Calculated properties

With r2SCAN with HSE06 band edges, we obtain for Ir3Bi on amorphous HfO2 (remark: a learned potential made the glass; doubtful) a hole barrier height of 3.60 eV. With r2SCAN, we obtain for an Y/InP(001) Schottky junction a γ<sub>int</sub> of -4.04 J/m^2. With r2SCAN+rVV10, we obtain for delafossite PtCoO<sub>2</sub>(0001) on top of tetragonal SnO<sub>2</sub>(101) (remark: this method failed a lab check: work of separation) an interface separation energy of 3.97 J/m^2. Calculations on Al<sub>6</sub>Hg<sub>4</sub>Te<sub>13</sub> in I-43m, cubic with derived from HSE06 and from an estimate of the branch point (r2SCAN+rVV10) yield a shifted branch point energy E<sub>BP</sub> above the conduction band edge of 0.30 eV. Calculations on 1L-SnS<sub>2</sub>/Ag(111) with r2SCAN+rVV10 yield an unrelaxed work of separation W<sub>sep</sub> of 0.902 J/m^2, a vertical distance between the monolayer and the surface of 2.39 Å, a work function Φ of the contact of 4.50 eV and a vacuum-level shift ΔE<sub>vac</sub> upon sheet adsorption of 0.564 eV. With r2SCAN+rVV10, we obtain for CuPd(110) on a LiTaO<sub>3</sub>(10−10) substrate an interface distance d<sub>int</sub> of 1.97 Å. With r2SCAN+rVV10 with HSE06 band edges, we obtain for the orthorhombic Si<sub>2</sub>N<sub>2</sub>O(010)/tetragonal TeO<sub>2</sub>(101) heterojunction a valence-band offset (Si<sub>2</sub>N<sub>2</sub>O minus TeO<sub>2</sub>) of -0.806 eV and a conduction-band offset (Si<sub>2</sub>N<sub>2</sub>O minus TeO<sub>2</sub>) of 1.72 eV. Calculations on GaBiGe<sub>10</sub>O<sub>24</sub> in Cmm2, orthorhombic (carriers: electrons) with HSE06 with spin-orbit coupling where it matters yield an average electron effective mass of 0.46 mₑ. With r2SCAN+rVV10 with HSE06 band edges, we obtain for Fm-3m KCl(100) on Immm CsS(011) a valence-band offset (KCl minus CsS) of -3.10 eV and a conduction-band offset (KCl minus CsS) of 0.790 eV. Calculations on bilayer CdInGaS<sub>4</sub> with r2SCAN+rVV10 yield a perpendicular interlayer spring constant per unit area (k<sub>⊥</sub>) of 45.2 GPa/nm, an in-plane interlayer spring constant per unit area (k<sub>∥</sub>) of 8.75 GPa/nm and a vertical gap between the layers' outermost atomic centres of 3.05 Å. Calculations on the interface between a-Be<sub>2</sub>Ta<sub>2</sub>O<sub>7</sub> and GaN with dielectric-dependent PBE0 (remark: a learned potential made the glass) yield a computed E<sub>g</sub> of the dielectric of 6.20 eV. Calculations on Mo0.75W0.25Se2 on MoSTe with r2SCAN+rVV10 with HSE06 band edges (remark: this method failed a lab check: barrier for holes) yield a valence-band offset (MoSTe minus Mo<sub>0.75</sub>W<sub>0.25</sub>Se<sub>2</sub>) of 0.691 eV.